First-principles data

formula  system  functional  remark  result
adsorbate-free Mo(110) surface  ordered monolayer of the phosphonic acid C11H25O4P (R-PO(OH)2 → RPO3H* + ½ H2, R = 11-hydroxyundecyl), 4.09 molecules per nm², 2 per cell  rev-vdW-DF2  -  number of gauche bonds in the tails 0 per cell; mean number of bonds to the surface 3 per molecule; mean bond length from the molecule's O to the surface's Mo 2.29 Å
an isolated pair of neutral Ga and I atoms  lowest electronic state found, relative to the separate atoms  scalar-relativistic r2SCAN  not checked against measurements  interaction energy (2.2 Å apart) -2.921 eV
amorphous HfO2 surface with an OH density of 6.7 nm⁻²  TiCl4 adsorbed, 1.19 nm² cell  r2SCAN+rVV10  includes a surface proton's move; one patch of a glass that a learned potential made; the adsorbed molecule has a nearly broken bond  shortest distance from the molecule's Ti to the surface's O 1.73 Å; shortest distance from the molecule's Cl to the surface's Hf 2.61 Å; shortest distance from the molecule's Cl to the surface's H 2.01 Å; elongation of the molecule's most stretched Ti-Cl bond on adsorption 23 %; net Bader charge of the adsorbed molecule -0.39 e
methylated a-SiO2 slab modeling SiOCH, bearing 2.8 Si-CH3 groups and 1.4 OH groups per nm²  reaction O-H* + Si3H8 → O-SiH(SiH3)2* + H2, 1.45 nm² cell, gas at 10 Pa  transition-state theory on rev-vdW-DF2//r2SCAN+rVV10  this method missed its lab check on sticking probabilities; one patch of a glass that a learned potential made; the slab may have a lower form  log10 of the net rate per site in s⁻¹, ignoring competing reactions (150 °C) -13.1; log10 of the net rate per site in s⁻¹, ignoring competing reactions (250 °C) -10.7; log10 of the net rate per site in s⁻¹, ignoring competing reactions (350 °C) -9.1; log10 of the net rate per site in s⁻¹, ignoring competing reactions (450 °C) -7.9
elementary step CHCHCHC(ad) → CHCHC(ad) + CH(ad) on TiSi(210) terminated by Si atoms (axis order b < c < a)  -  rev-vdW-DF2  not checked against measurements  reaction energy (each species adsorbed separately) 0.58 eV
(La, Nb) co-doped monoclinic ZrO2 (P21/c) with 6.25% La and 6.25% Nb on the cation sites  clamped to the polar phase's (001) plane at +2% biaxial strain, in its own lowest orientation, one quasi-random Zr28La2Nb2O64 cell  r2SCAN+rVV10  -  density 5.842 g/cm³; effective polar phonon frequency 324 cm-1
In-Zn-O in the amorphous phase (In:Zn at. ratio 1:3)  O atom (bonded to 4 Zn at 1.97 to 2.02 Å), defect-free, quenched sample 3  LAK on r2SCAN geometries  such values missed their lab check; a learned potential made the glass  quadrupole coupling C_Q of ¹⁷O -2.14 MHz
Si4O5N2 in non-crystalline form  reaction Si-N + H2O → Si-OH + H-N of one molecule with one Si-N bond, at one 1.73 Å bond picked as typical, with the attacked Si bonded to 2 O and 2 N, and the leaving N to 3 Si at angles of 131° and 131° to the bond  PBE0-D3(BJ) on r2SCAN+rVV10 geometries  a learned potential made the glass; the attacked bond doesn't fully break; a higher saddle may lie on the way  theoretical gap of the cell at Γ (at the transition state) 5.92 eV
aqueous conversion of [Co(HPO4)(H2O)5] (octahedral, quartet, ligand bound by 1 phosphoryl O, protonated at phosphoryl O) to [Co(HPO4)(H2O)4] (square pyramidal, quartet, ligand bound by 1 phosphoryl O, protonated at phosphoryl O)  balanced by liquid water; ligand, in any protonation state: phosphate  PBE0-D3(BJ)/SMD//B3LYP-D4 with no outer waters  not checked against measurements; a structure keeps a stray imaginary mode  standard Gibbs energy change at 25 °C 13.6 kJ/mol
gas-phase dissociative ionization e⁻ + HfCl3(NHMe) → HfCl3 + NHMe⁺ (rearranged) + 2 e⁻  -  B2GP-PLYP-D3(BJ)//ωB97X-D3(BJ)  not checked against measurements  thermochemical threshold energy at 0 K 10.44 eV
Ga-Zn-O in the amorphous phase (Ga:Zn at. ratio 1:1)  Ga atom (bonded to 4 O; 2.86 Å from the defect) at an O vacancy holding two H (charge +2; as one H on metal and a hydroxyl; the missing O was bonded to 2 Ga and 2 Zn; nearest metals Ga at 1.8 Å, Zn at 2.6 Å, Zn at 2.9 Å, Ga at 3.0 Å and Zn at 3.1 Å)  LAK on r2SCAN geometries  such values missed their lab check; a learned potential made the glass  quadrupole coupling C_Q of ⁷¹Ga -17.0 MHz
amorphous Si3N4 film surface with NH2 and NH site densities of 4.3 and 4.3 nm⁻², respectively  tetrakis(dimethylamido)hafnium adsorbed on a full inhibitor layer of 1,2,4-triazole (bound by triazole + NH2* → C2H2N3* + NH3; 3.4 per nm²), 1.16 nm² cell, gas at 10 Pa  transition-state theory on HSE06-D3(BJ)//r2SCAN+rVV10  not checked against measurements; one patch of a glass that a learned potential made; the slab has a lower form; with estimated vibrations  log10 of the equilibrium fractional coverage by the intact molecule, ignoring reactions (250 °C) -9.3